monoclinic ordered In$_{0.125}$Al$_{0.875}$N [Cm], hafnium at the indium position, an ordered alloy, with the pure elements as reservoirs | rev-vdW-DF2 with HSE06 band edges (remark: not checked against measurements) | midgap formation energy -3.42 eV | stable charge state q at midgap E$_{F}$ 1 e
rutile (titanium dioxide), interstitial chromium atom, with the pure elements as reservoirs | HSE06 (remark: a lower state may be missing; a hybrid suits this metal reservoir poorly; not checked against measurements) | midgap formation energy -4.06 eV | stable charge state q at midgap E$_{F}$ 3 e | defect formation energy ΔH$_{D}$,q (q = +4, E$_{F}$ = E$_{V}$) -10.40 eV | defect formation energy ΔH$_{D}$,q (q = +3, E$_{F}$ = E$_{V}$) -9.17 eV | defect formation energy ΔH$_{D}$,q (q = +1, E$_{F}$ = E$_{V}$) -2.68 eV | defect formation energy ΔH$_{D}$,q (q = 0, E$_{F}$ = E$_{V}$) 0.61 eV
HfZrO4 [P21], Ta on Hf's site, an ordered alloy, with the pure elements as reservoirs | HSE06 (remark: a hybrid suits this metal reservoir poorly; not checked against measurements) | midgap formation energy 1.65 eV | stable charge state q at midgap E$_{F}$ 1 e | defect formation energy ΔH$_{D}$,q (q = +1, E$_{F}$ = E$_{V}$) -1.23 eV | defect formation energy ΔH$_{D}$,q (q = 0, E$_{F}$ = E$_{V}$) 3.45 eV | defect formation energy ΔH$_{D}$,q (q = -1, E$_{F}$ = E$_{V}$) 8.53 eV | defect formation energy ΔH$_{D}$,q (q = -2, E$_{F}$ = E$_{V}$) 13.61 eV
alpha-gallium nitride, interstitial iron atom, with the pure elements as reservoirs | rev-vdW-DF2 with HSE06 band edges (remark: a lower state may be missing; not checked against measurements) | midgap formation energy 5.02 eV | stable charge state q at midgap E$_{F}$ 2 e